Simulation summary

crystal & space group & system & functional & result & expt. \\
\hline
triclinic InGa$_{3}$S$_{4}$Te$_{2}$ & P1, triclinic & - & HSE & hole effective mass m$_{h}$* harmonically averaged over directions 0.583 m0; isotropic shear modulus μ (Hill approximation) 16.96 GPa; Young's modulus (Voigt–Reuss–Hill average) 41.80 GPa; highest zone-center phonon frequency of the computed cell 387.2 cm⁻¹; energy relative to the composition-weighted average of Ga$_{2}$S$_{2}$Te and In$_{2}$S$_{2}$Te in their Cc forms -2.737 meV/atom; Hill-averaged Poisson ratio 0.232 & - \\
tetragonal MgHgC$_{4}$N$_{4}$S$_{4}$ & I-4, tetragonal & - & r2SCAN+SOC & enthalpy of formation -0.12 eV per atom & - \\
tetragonal Ba$_{4}$SbBiO & I4mm, tetragonal & - & GGA-PBEsol & mean atomic volume 35.8 Å³/atom & - \\
trigonal Zn$_{6}$S$_{3}$Se$_{2}$Te & P3m1, trigonal & +0.75% biaxial strain in the (0001) plane & DFT-LDA & calculated bandgap 0.24 eV & - \\
monoclinic Cs$_{2}$SnPbSb$_{2}$ & Pm, monoclinic & - & r²SCAN & mean atomic volume 42.6 Å³/atom & - \\
4H-carborundum & - & +0.5% biaxial strain in the (10-10) plane & HSE03 & calculated E$_{g}$^dir 4.140 eV & unstrained SiC (cubic, F-43m): smallest direct gap = 6.0 eV (300 K) \\
Cu7P & Fm-3m & - & r²SCAN & enthalpy of formation 0.03 eV per atom & - \\
orthorhombic Ba$_{4}$SiGeO$_{8}$ & Pmn2$_{1}$, orthorhombic & at 16 GPa & PBE0-1/3 & calculated bandgap 8.22 eV & - \\
triclinic Sc$_{4}$La$_{3}$GaO$_{12}$ & P-1, triclinic & - & TM & enthalpy of formation -3.18 eV per atom & - \\
orthorhombic Ba$_{6}$SrCa$_{2}$Zn$_{3}$ & Cmm2, orthorhombic & - & HISS+SOC & density of states within about 0.4 eV of the Fermi energy 0.994 states/eV per atom; energy relative to the composition-weighted average of Ba$_{2}$SrZn and Ba$_{2}$CaZn in their P4mm forms 1.734 meV/atom & - \\
orthorhombic Ta$_{4}$Nb$_{4}$MnFe & Cmmm, orthorhombic & +1.6% uniaxial strain along [010] & vdW-DF-cx & density of states within about 0.2 eV of the Fermi energy 0.777 states/eV per atom & - \\
trigonal ZrTaSnSe$_{6}$ & P3m1, trigonal & - & r2SCAN+D3(BJ) & enthalpy of formation -0.94 eV per atom & - \\